Calculated properties

## H3O⁺-assisted hydrolysis of Zr(OH)3–OZr(OH)3 (a cluster mimicking ZrO2) at the Zr–O bond in water, no extra explicit H2O, [etchant] = 1 M, hydrolytic pathway
r²SCAN-D4/SMD//B3LYP-D4 results
remark: this method missed its lab check; the change with temperature is unreliable; the metal has fewer neighbors than in many solids, so may react far more easily than its film; the metal may hold too few waters; with so few waters the barrier may be far off; ωB97M-V's barriers on metals are below measured ones; forms with a further bridge, which can be much lower, were left out
log10 of the Eyring rate constant per bond (s⁻¹) at 80 °C and 1 M etchant: 4.1
log10 of the Eyring rate constant per bond (s⁻¹) at 160 °C and 1 M etchant: 5.7

## aqueous cleavage of the Si-Si bond of SiH2-SiH2 in the ring SiH2(SiH2)4 (a cluster model of amorphous silicon) by water, pure water, 3 explicit water molecules added, direct reaction, no adduct formed
PBE0-D3(BJ)/SMD//B3LYP-D4 results
remark: this method missed its lab check; the change with temperature is unreliable
log10(k_Eyring/s⁻¹) per bond at 80 °C in pure water: -5.1
log10(k_Eyring/s⁻¹) per bond at 160 °C in pure water: -3.3